Simulation summary

Ag9Cu (space group P4/m), +3% biaxial strain in the (100) plane, other dimensions held by GFN1-xTB (tight binding) -> E_strain 21.84 meV atom⁻¹, average in-plane stress (tensile positive) 5.731 GPa
rhombohedral ordered ZnS0.6Se0.4 (space group R3m, #160), under uniaxial strain of -2.25% in the [0001] direction, other dimensions fixed by Stillinger-Weber (force field) -> E_strain 4.717 meV atom⁻¹, axial stress under uniaxial loading (tensile positive) -3.338 GPa